Calculated properties

formula & case & method & remark & change in s-orbital occupation in the atomic sphere relative to the same atom in the defect-free structure \\
\hline
amorphous Ga-Zn oxide (Ga:Zn = 5:1) & Ga atom (with a share of the trapped electrons; neighbours O at 1.87, 1.89 and 1.91 Å; nearest metal Ga at 2.42 Å; 1.61 Å from the defect) at an O vacancy holding one H (charge -1; as H on metal; the missing O was bonded to 2 Ga and 1 Zn; nearest metals Ga at 1.6 Å, Ga at 1.6 Å, Zn at 2.3 Å, Ga at 2.9 Å and Ga at 3.1 Å) & r²SCAN & a learned potential made the glass; metals trap two of the electrons & 0.08 \\
InGaZnO$_{4}$ (amorphous) & Ga atom (with a share of the trapped electrons; neighbours O at 1.89, 1.92 and 2.00 Å; nearest metal Zn at 2.60 Å; 1.37 Å from the defect) at an O vacancy holding one H (charge -1; as H on metal; the missing O was bonded to 2 Ga and 1 Zn; nearest metals Ga at 1.4 Å, Zn at 1.9 Å, Ga at 2.3 Å, Ga at 3.0 Å and Zn at 3.4 Å) & r²SCAN & a learned potential made the glass; it may ionize in a larger cell; metals trap two of the electrons, and in HSE06 such forms are almost never as stable as charge +1 & 0.14 \\
amorphous oxide with a metal composition of In:Ga:Zn = 1:2:1 & Ga atom (with a share of the trapped electrons; neighbours O at 1.84, 1.91 and 2.02 Å; nearest metal Ga at 2.43 Å; 2.09 Å from the defect) at an O vacancy holding one H (charge -1; as H on metal; the missing O was bonded to 2 Ga and 1 Zn; nearest metals Ga at 1.4 Å, Ga at 2.1 Å, Zn at 2.6 Å, Ga at 2.9 Å and Ga at 3.1 Å) & r²SCAN & a learned potential made the glass; it may ionize in a larger cell; metals trap two of the electrons, and in HSE06 such forms are almost never as stable as charge +1 & 0.13 \\
amorphous In-Ga-Zn oxide (In:Ga:Zn = 1:1:2) & Zn atom (with a share of the trapped electrons; neighbours O at 1.96, 1.96 and 2.19 Å; nearest metal Ga at 2.51 Å; 1.58 Å from the defect) at an O vacancy holding one H (charge -1; as H on metal; the missing O was bonded to 1 Ga and 2 Zn; nearest metals Zn at 1.6 Å, Ga at 1.7 Å, Zn at 2.1 Å, Zn at 3.2 Å and Ga at 3.3 Å) & r²SCAN & a learned potential made the glass; it may ionize in a larger cell; metals trap two of the electrons, and in HSE06 such forms are almost never as stable as charge +1 & 0.06 \\